First-principles data

Calculations on the reaction HfCl4 → HfCl3* + Cl* at a full inhibitor layer of pyridine (bound by pyridine → C5H4N* + ½ H2; 4.2 per nm²) on bare Pt(111) surface (surface cell area 1.67 nm²) with r2SCAN+rVV10 (remark: the inhibitors move aside, over an unknown barrier) yield a Bader net atomic charge of the reacting Pt at the saddle point of -0.06 e, a Bader net atomic charge of the reacting Hf at the saddle point of 2.32 e and a Bader net atomic charge of the reacting Cl at the saddle point of -0.41 e.